At the PBEsol level, a Ge atom occupying a Si lattice site in Gd1 Mn1 Si1 (P4/nmm) (1/8 substitution) shows a density of states within about 0.4 eV of the Fermi level of 0.843 states/eV per atom, a spin polarisation near the Fermi level of -20.39 %, a net spin moment of the cell of 73.68 μB and a largest spin moment on one atom of 7.122 μB.
At the SCAN level, Al12 Mn1 (Im-3) shows a density of states within about 0.4 eV of the Fermi level of 0.259 states/eV per atom.
At the HSE06 level, a neutral Ta vacancy in TiTa2Nb6 (C2/m) (36-atom cell) shows a density of states within about 0.4 eV of the Fermi level of 1.102 states/eV per atom.
At the BLYP level, a neutral O interstitial in Ba2InGa7 (P-4m2) (30-atom cell) shows a density of states within about 0.4 eV of the Fermi level of 0.275 states/eV per atom.
According to r²SCAN+rVV10, Hf2 In1 Pd3 (P-3m1) has a density of states within about 0.4 eV of the Fermi level of 0.568 states/eV per atom.
According to vdW-DF-cx, P substituting for Se in Ta3ReS6Se2 (Cm) (1 in 4) has a density of states within about 0.4 eV of the Fermi level of 0.351 states/eV per atom.
At the LDA level, a Sn atom occupying an Al lattice site in Al1 N1 Y3 (Pm-3m) (1/8 substitution) shows a density of states within about 0.4 eV of the Fermi level of 0.425 states/eV per atom.
At the HSE06 level, a Mn atom occupying a Fe lattice site in Fe1 Sb3 Zr5 (P63/mcm) (1/4 substitution) shows a density of states within about 0.4 eV of the Fermi level of 0.504 states/eV per atom, a spin polarisation near the Fermi level of -0.55 %, a net spin moment of the cell of 11.19 μB and a largest spin moment on one atom of 4.408 μB.
At the HSE06 level, Mo3 Nb2 Ta1 W3 (Cm) shows a density of states within about 0.4 eV of the Fermi level of 0.394 states/eV per atom.
At the r2SCAN level, a Cd atom occupying a Li lattice site (14-fold site) in Al4 Li3 Mg1 (P-4m2) (1/12 substitution) shows a density of states within about 0.4 eV of the Fermi level of 0.309 states/eV per atom.
At the r2SCAN level, neutral antisite La on the Co sublattice (4-fold site) in As4 Co3 La2 Pt1 (P-4m2) (supercell of 30 atoms) shows a density of states within about 0.4 eV of the Fermi level of 0.375 states/eV per atom, a spin polarisation near the Fermi level of 1.04 %, a net spin moment of the cell of 2.704 μB and a largest spin moment on one atom of 1.533 μB.
According to PBEsol, neutral antisite Mg on the Ga sublattice (8-fold site) in Fe1 Ga2 Mg1 Ru4 (P4/mmm) (supercell of 32 atoms) (remark: not the ground state) has a density of states within about 0.4 eV of the Fermi level of 0.845 states/eV per atom, a spin polarisation near the Fermi level of 7.91 %, a net spin moment of the cell of 8.885 μB and a largest spin moment on one atom of 2.324 μB.